Calculated properties

Sc5Nb2O12 (C2/m), -0.5% biaxial strain in the (100) plane
functional: r²SCAN+D3(BJ)
volume per atom: 11 Å³/atom